HSE06 gives Ta on Hf's site next to Y on Hf's site in monoclinic HfO2 (space group P21/c) (charge -1, spin 1/2, about C1 symmetry, nucleus: O with 1 Ta at 2.03 Å and 2 Hf at 2.07 to 2.12 Å, 2.03 Å from the atom with the most spin) a p contribution to the site's PAW-sphere spin magnetisation of 0.003 electrons.
HSE06 predicts that a substitutional rhodium impurity at the silicon site in beta-trisilicon tetranitride (charge -2, spin 3/2, about Cs symmetry, nucleus: N with 2 Si at 1.64 to 1.65 Å and 1 Rh at 2.00 Å, 2.0 Å from the atom with the most spin) has a p contribution to the site's PAW-sphere spin magnetisation of 0.093 electrons.
HSE06 gives a substitutional carbon impurity at the oxygen site complexed with a substitutional yttrium impurity at the zirconium site in monoclinic zirconium(IV) oxide (space group P21/c, #14) (charge 0, spin 1/2, on the O site with 3 Zr at a mean 2.09 Å, about C1 symmetry, nucleus: O with 1 C at 1.44 Å and 3 Zr at 2.24 to 2.26 Å, 1.44 Å from the atom with the most spin) a p contribution to the site's PAW-sphere spin magnetisation of 0.046 electrons.
HSE06 predicts that a substitutional aluminum impurity at the yttrium site complexed with a substitutional nitrogen impurity at the oxygen site in C-type yttrium sesquioxide (charge +2, spin 1/2, on the Y site with 6 O at a mean 2.28 Å, about C1 symmetry, nucleus: O with 1 N at 1.39 Å and 3 Y at 2.27 to 2.54 Å, 1.39 Å from the atom with the most spin) has a p contribution to the site's PAW-sphere spin magnetisation of 0.137 electrons.
HSE06 predicts that a substitutional aluminum impurity at the magnesium site complexed with a magnesium vacancy in magnesium monoxide (space group Fm-3m, #225) (charge 0, spin 1/2, about Cs symmetry, nucleus: O with 5 Mg at 2.14 to 2.22 Å, with the most spin) (remark: HSE06, which gave the structure, may spread the hole too far; its structure isn't quite that of the measured centre) has a p contribution to the site's PAW-sphere spin magnetisation of 0.625 electrons.
HSE06 predicts that a substitutional strontium impurity at the aluminum site in wurtzite aluminium nitride (charge +2, spin 3/2, about Cs symmetry, nucleus: N with 3 Al at 1.90 to 1.94 Å and 1 Sr at 2.30 Å, with the most spin, mean of 3 alike) (remark: the ground state is unsure) has a p contribution to the site's PAW-sphere spin magnetisation of 0.493 electrons.
HSE06 gives Ga on Hf's site next to a vacancy of O in HfZrO4 (space group Pc) (polar orthorhombic phase, Hf and Zr in alternate (001) planes, charge 0, spin 1/2, on the O site with 2 Hf and 1 Zr at a mean 2.11 Å, about C1 symmetry, nucleus: O with 2 Zr at 2.09 to 2.21 Å, 1 Hf at 2.19 Å and 1 Ga at 2.27 Å, 2.27 Å from the atom with the most spin) (remark: this charge is never the stable one) a p contribution to the site's PAW-sphere spin magnetisation of 0.010 electrons.
HSE06 gives a substitutional fluorine impurity at the oxygen site complexed with a substitutional iron impurity at the gallium site in beta-gallium sesquioxide (charge 0, spin 2, on the O site with 3 Ga at a mean 1.91 Å and the Ga site with 6 O at a mean 2.00 Å, about C1 symmetry, nucleus: O with 2 Ga at 1.81 to 1.82 Å and 1 Fe at 1.98 Å, 1.98 Å from the atom with the most spin) a p contribution to the site's PAW-sphere spin magnetisation of 0.032 electrons.
HSE06 gives a substitutional copper impurity at the zinc site complexed with a substitutional magnesium impurity at the zinc site in wurtzite zinc monoxide (space group P63mc, #186) (charge +1, spin 1, about C1 symmetry, nucleus: O with 1 Cu at 1.90 Å and 3 Zn at 2.04 to 2.05 Å, 1.9 Å from the atom with the most spin) a p contribution to the site's PAW-sphere spin magnetisation of 0.236 electrons.
HSE06 predicts that a substitutional manganese impurity at the hafnium site in hafnium(IV) silicate (space group I41/amd, #141) (charge +1, spin 2, about Cs symmetry, nucleus: O with 1 Si at 1.57 Å and 1 Hf at 2.07 Å, 2.74 Å from the atom with the most spin) (remark: the ground state is unsure) has a p contribution to the site's PAW-sphere spin magnetisation of 0.109 electrons.
HSE06 gives a substitutional aluminum impurity at the germanium site complexed with a substitutional yttrium impurity at the germanium site in α-quartz germanium(IV) oxide (space group P3121, #152) (charge -1, spin 1/2, about C1 symmetry, nucleus: O with 1 Ge at 1.71 Å and 1 Al at 1.72 Å, 2.62 Å from the atom with the most spin) a p contribution to the site's PAW-sphere spin magnetisation of 0.053 electrons.
HSE06 predicts that a substitutional germanium impurity at the silicon site complexed with a potassium interstitial in α-quartz silicon(IV) oxide (space group P3221, #154) (charge 0, spin 1/2, about C1 symmetry, nucleus: O with 1 Si at 1.59 Å, 1 Ge at 1.90 Å and 1 K at 2.56 Å, 1.9 Å from the atom with the most spin) (remark: this charge is never the stable one) has a p contribution to the site's PAW-sphere spin magnetisation of 0.125 electrons.
HSE06 gives a substitutional magnesium impurity at the aluminum site complexed with a substitutional magnesium impurity at the aluminum site in theta-aluminum(III) oxide (charge 0, spin 1, on the Al site with 6 O at a mean 1.93 Å and the Al site with 6 O at a mean 1.93 Å, about Ci symmetry, nucleus: O with 2 Al at 1.71 to 1.73 Å and 1 Mg at 1.96 Å, 2.85 Å from the atom with the most spin, mean of 2 alike) a p contribution to the site's PAW-sphere spin magnetisation of 0.024 electrons.